K2PdS4W (space group Fddd)
functional: r²SCAN+rVV10
first-neighbor distance r(W–S): 2.24 Å
first-neighbor distance r(Pd–S): 2.41 Å
first-neighbor distance r(K–S): 3.25 Å

Cl7H15N6Ta2 (space group Cmcm)
functional: r²SCAN+rVV10
first-neighbor distance r(N–H): 1.02 Å
first-neighbor distance r(Ta–N): 1.93 Å
first-neighbor distance r(H–Cl): 1.94 Å
first-neighbor distance r(Ta–Cl): 2.42 Å

RuIr2Ga3 (space group Cmmm)
functional: DFT (r2SCAN)
first-neighbor distance r(Ru–Ga): 2.58 Å
first-neighbor distance r(Ir–Ga): 2.59 Å

MnNiSe2 (space group P-4m2)
functional: r²SCAN+rVV10
first-neighbor distance r(Mn–Se): 2.42 Å
first-neighbor distance r(Ni–Se): 2.42 Å

CuMgO2 (space group P21/m)
functional: DFT (r2SCAN)
first-neighbor distance r(Cu–O): 1.95 Å
first-neighbor distance r(Mg–O): 2.03 Å

ScSeZr2 (space group Cmcm)
functional: DFT (r2SCAN)
first-neighbor distance r(Zr–Se): 2.78 Å
first-neighbor distance r(Sc–Se): 2.83 Å

BiBrCu3O8Se2 (space group Pmmn)
functional: r²SCAN+rVV10
first-neighbor distance r(Se–O): 1.69 Å
first-neighbor distance r(Cu–O): 1.92 Å
first-neighbor distance r(Bi–O): 2.27 Å
first-neighbor distance r(Cu–Br): 3.09 Å

Ca5PtAu2 (space group Pbam)
functional: DFT (r2SCAN)
first-neighbor distance r(Ca–Pt): 2.83 Å
first-neighbor distance r(Ca–Au): 3.06 Å

In11Pd6Y5 (space group Cmmm)
functional: DFT (r2SCAN)
first-neighbor distance r(Pd–In): 2.64 Å
first-neighbor distance r(Y–Pd): 2.90 Å
first-neighbor distance r(Y–In): 3.16 Å

CrO7P2 (space group P21/c)
functional: r²SCAN+U
first-neighbor distance r(P–O): 1.50 Å
first-neighbor distance r(Cr–O): 1.84 Å

PdPt2Zn (space group P4/mmm)
functional: DFT (r2SCAN)
first-neighbor distance r(Pd–Pt): 2.75 Å
first-neighbor distance r(Pt–Zn): 2.75 Å

C17H12BrFN2O2 (space group P-1)
functional: r²SCAN+rVV10
first-neighbor distance r(H–N): 1.02 Å
first-neighbor distance r(C–H): 1.08 Å
first-neighbor distance r(C–O): 1.22 Å
shortest C–C distance: 1.35 Å
first-neighbor distance r(C–F): 1.35 Å
first-neighbor distance r(C–N): 1.36 Å